Computed values

We ran r²SCAN+rVV10 on the band of the antisymmetric Ga-C stretch of CH3 bonded to Ga (one mode per cell) at the reacting site after the step O-SiMe3* + GaMe3 → O-GaMe2* + SiMe4 (earlier: SiMe3(NMe2) binds at O-H and loses NMe2 as HNMe2) on SiO₂(101) (α-cristobalite, 4.9 single silanols/nm²) (in-plane cell area of 1.6 nm²) (remark: not checked against measurements; the product may have lower forms) and found that its per-cell infrared absorption intensity for light polarized normal to the surface is 1.1 km/mol.
When the band of the wag of NH2 bonded to Hf (mixed with the torsion of NH2 bonded to Hf; the lower in wavenumber of 2 such; one mode per cell) at the reacting site after the step N-Hf(NH2)(NMe2)2* + NH3 → N-Hf(NH2)2(NMe2)* + HNMe2 (earlier: Hf(NMe2)4 binds at N-H and loses NMe2 as HNMe2, then NH3 replaces the grafted group's NMe2 with NH2, releasing HNMe2) on NH₂/NH-terminated β-Si₃N₄(0001) (6.0 NH₂ nm⁻², 6.0 NH nm⁻²) (in-plane cell area of 1.5 nm²) is calculated with r²SCAN+rVV10 (remark: not checked against measurements; the product may have lower forms; less sure, as it couples to atoms that were held), the per-cell infrared absorption intensity for light polarized normal to the surface is 1.7 km/mol.